Computed values

ordered Sn0.125Ge0.625Si0.25 in Cm, #8 was studied in RPBE, where its density of states within about 0.4 eV of the Fermi energy equals 0.034 states/eV per atom.
A neutral As-on-Co antisite in LiCoAs in P4/nmm (24-atom cell) was studied in GGA-PBEsol, where its density of states within about 0.4 eV of the Fermi energy equals 0.585 states/eV per atom.
Ni substituting for Co in Heusler TiCo2Sn in Fm-3m (6.25% Ni) was studied in GGA-PBEsol, where its density of states within about 0.4 eV of the Fermi energy equals 0.622 states/eV per atom, its total spin moment per cell equals 13.58 μ_B and its largest local spin magnetic moment μ_spin equals 1.013 μ_B.
Within GGA-PBE, Pt2Al3 in P-3m1 is found to have a density of states within about 0.4 eV of the Fermi energy of 0.191 states/eV per atom.
La substituting for Sr (4-fold site) in Sr5Si2Se in P4/mmm (10% La) was studied in GGA-PBEsol, where its density of states within about 0.4 eV of the Fermi energy equals 0.524 states/eV per atom.
Within DFT-LDA, a germanium-for-aluminum substitution in Zr6AlSn in Pm-3, #200 (1 in 4) is found to have a density of states within about 0.4 eV of the Fermi energy of 1.234 states/eV per atom.
Within GGA-PBEsol, ordered Hf0.8Zr0.2N in C2/m, #12 is found to have a density of states within about 0.4 eV of the Fermi energy of 0.306 states/eV per atom.
Within GGA-PBE, a phosphorus-for-sulfur substitution (4-fold site) in AgTaS3 in Cmcm, #63 (5.56% P) (remark: doubtful) is found to have a density of states within about 0.4 eV of the Fermi energy of 0.147 states/eV per atom.